DFT results

crystal & system & theory & remark & result \\
\hline
amorphous InGaZnO4 of low density (5.53 g/cm³) & Ga atom (bonded to 4 O; 3.02 Å from the defect) at interstitial H (charge +1; as a hydroxyl; nearest metals In at 2.6 Å, In at 2.6 Å, Zn at 2.8 Å, Ga at 3.0 Å and Ga at 3.0 Å) & HSE06 on r²SCAN geometries & such values missed their lab check; a learned potential made the glass & ⁷¹Ga quadrupolar coupling constant C_Q 19.6 MHz \\
a-InGaZnO (In:Ga:Zn = 1:4:1) & Ga atom (bonded to 5 O; 3.06 Å from the defect) at an O vacancy (charge +2; the missing O was bonded to 1 In and 2 Ga; nearest metals Ga at 2.1 Å, Ga at 2.3 Å, Ga at 2.5 Å, In at 2.9 Å and Ga at 2.9 Å) & r2SCAN & such values missed their lab check; a learned potential made the glass & ⁷¹Ga quadrupolar coupling constant C_Q -16.6 MHz; EFG asymmetry parameter η 0.50 \\
a-InGaZnO (In:Ga:Zn = 3:1:2) & Ga atom (bonded to 5 O at 1.86 to 2.06 Å), melt-quench model no. 3, without defects & r²SCAN with semicore states & such values missed their lab check; a learned potential made the glass & ⁷¹Ga quadrupolar coupling constant C_Q -18.9 MHz \\
a-InGaZnO (In:Ga:Zn = 4:2:3) & Ga atom (bonded to 4 O; 3.95 Å from the defect) at an O vacancy holding two H (charge 0; as two H on metals; the missing O was bonded to 3 In; nearest metals In at 2.0 Å, In at 2.2 Å, In at 2.3 Å, Ga at 3.0 Å and Zn at 3.1 Å) & r2SCAN & such values missed their lab check; a learned potential made the glass & ⁷¹Ga quadrupolar coupling constant C_Q 21.9 MHz; EFG asymmetry parameter η 0.34 \\